Calculated properties

Within HSE06 on r²SCAN geometries, a Ga atom (neighbours O at 1.83, 1.84 and 1.91 Å; H at 1.58 Å; nearest metal Ga at 3.04 Å; 1.58 Å from the defect) at an O vacancy with one H 3.4 Å away (charge 0; as H on metal; the missing O was bonded to 3 Ga; the metals nearest to the vacant site are Ga at 2.2 Å, Ga at 2.4 Å, Ga at 2.6 Å, Ga at 3.1 Å and Ga at 3.3 Å) in amorphous Ga2O3 (remark: a learned potential made the glass; this form is never the stable one in HSE06) is found to have a site-projected s spin magnetisation (PAW sphere) of 0.001 electrons, a p-electron spin moment of the atom within its PAW sphere of 0.008 electrons and a nd↑ − nd↓ in the atom's PAW sphere of 0.000 electrons.